Calculated properties

Q: What does PBE0-D3(BJ)//ωB97X-D3(BJ) give for the gas-phase ligand exchange MoO2I2 + AlH3 → MoH(O)2I + AlH2I (remark: not checked against measurements)?
A: The reaction enthalpy ΔH_r (298 K) is -15.9 kJ mol⁻¹.

Task: estimate the r2SCAN-D4//PBE0-D3(BJ) result for the gas-phase reaction NbBr5 → NbBr4 + Br (remark: not checked against measurements).
Answer: heat of reaction, ΔH, at 298 K 229.8 kJ mol⁻¹

Q: What does r2SCAN-D4//PBE0-D3(BJ) give for the gas-phase reaction Si(NEt2)4 → SiH(NEt2)3 + EtN=CHMe (remark: not checked against measurements)?
A: The ΔrH(298 K) is 142.7 kJ mol⁻¹.

Q: What does CCSD(T)//PBE0-D3(BJ) give for the gas-phase reaction Al(CH3CH(CH2)CH3)2(CH3) → Al(CH3CH(CH2)CH3)(CH3)2 + CH3CHCH2 (remark: not checked against measurements)?
A: The heat of reaction, ΔH, at 298 K is 76.3 kJ mol⁻¹.

Task: estimate the PBE0-D3(BJ) result for the gas-phase reaction B(iPr)3 → BH(iPr)2 + propene (remark: not checked against measurements).
Answer: ΔrH(298 K) 130.4 kJ mol⁻¹ and reaction entropy at 298 K and 1 bar 193 J/(mol K)

Task: estimate the ωB97M(2)//PBE0-D3(BJ) result for the gas-phase reaction SiBr(CH3)3 → Si(CH2)(CH3)2 + HBr (remark: not checked against measurements).
Answer: heat of reaction, ΔH, at 298 K 324.3 kJ mol⁻¹

Q: What does ωB97M-V//ωB97X-D3(BJ) give for the gas-phase reaction HfCpCl3 + cyclo[NHSiH2NHSiH2] → Hf(NHSiH2NHSiH2(cyclo[CHCHCHCHCH]))Cl3 (second reactant: a molecular model of a silazane ring of two Si; surface modeled: silicon nitride) (remark: not checked against measurements; the new group bends back onto the metal, which a surface may not allow; a structure keeps a stray imaginary mode)?
A: The reaction enthalpy ΔH_r (298 K) is -22.3 kJ mol⁻¹, the reaction free energy ΔG at 100 °C and 1 bar is 45.8 kJ mol⁻¹, the reaction free energy ΔG at 200 °C and 1 bar is 65.1 kJ mol⁻¹, the reaction free energy ΔG at 300 °C and 1 bar is 84.3 kJ mol⁻¹ and the reaction free energy ΔG at 400 °C and 1 bar is 103.5 kJ mol⁻¹.

Task: estimate the ωB97M(2)//PBE0-D3(BJ) result for the gas-phase reaction PH2(OtBu) → PH2(OH) + Me2C=CH2 (remark: not checked against measurements).
Answer: ΔrH(298 K) 70.5 kJ mol⁻¹

Q: What does CCSD(T)//ωB97X-D3(BJ) give for the gas-phase ligand exchange Si(CH3)3(N(CH3)2) + SiH2Cl2 → SiCl(CH3)3 + SiH2ClN(CH3)2 (remark: not checked against measurements)?
A: The reaction enthalpy ΔH_r (298 K) is -34.2 kJ mol⁻¹.

Task: estimate the rev-vdW-DF2//PBE0-D3(BJ) result for the gas-phase reaction Al(iPr-amd)(CH3)2 → Al(CH3CH(CH3)NC(CH2)NCH(CH3)CH3)(CH3) + CH4 (iPr-amd: N,N'-diisopropylacetamidinate) (remark: not checked against measurements).
Answer: heat of reaction, ΔH, at 298 K 129.1 kJ mol⁻¹

Q: What does optB88-vdW//PBE0-D3(BJ) give for the gas-phase reaction CuCl → Cu + Cl?
A: The heat of reaction, ΔH, at 298 K is 356.8 kJ mol⁻¹.

Task: estimate the PW6B95-D3(BJ)//ωB97X-D3(BJ) result for the gas-phase ligand exchange PtCl2(CO)2 + Al(CH3)3 → Pt(CH3)Cl(CO)2 + Al(CH3)2Cl (remark: not checked against measurements).
Answer: reaction enthalpy ΔH_r (298 K) -107.1 kJ mol⁻¹

Q: What does r2SCAN-D4//PBE0-D3(BJ) give for the gas-phase reaction Cu(dmap) + H2O → Cu(OH) + Hdmap (dmap: 1-dimethylamino-2-propoxo) (remark: not checked against measurements)?
A: The ΔrH(298 K) is 48.9 kJ mol⁻¹.

Q: What does ωB97M-V//ωB97X-D3(BJ) give for the ligand redistribution Ir(CH2CHCH2)(CO)3(g) + AlH3(g) → IrH(CO)3(g) + AlH2(CH2CHCH2)(g) (remark: not checked against measurements)?
A: The reaction enthalpy ΔH_r (298 K) is -10.4 kJ mol⁻¹, the reaction free energy ΔG at 100 °C and 1 bar is -27.3 kJ mol⁻¹, the reaction free energy ΔG at 200 °C and 1 bar is -32.3 kJ mol⁻¹, the reaction free energy ΔG at 300 °C and 1 bar is -37.4 kJ mol⁻¹ and the reaction free energy ΔG at 400 °C and 1 bar is -42.6 kJ mol⁻¹.

Task: estimate the r2SCAN-D4//PBE0-D3(BJ) result for the gas-phase reaction ZnEt2 + H2S → ZnEt(SH) + C2H6 (remark: not checked against measurements).
Answer: ΔrH(298 K) -126.8 kJ mol⁻¹

Task: estimate the r2SCAN-D4//PBE0-D3(BJ) result for the gas-phase reaction As(NHMe)3 → AsH(NHMe)2 + HN=CH2 (remark: not checked against measurements).
Answer: ΔrH(298 K) 119.7 kJ mol⁻¹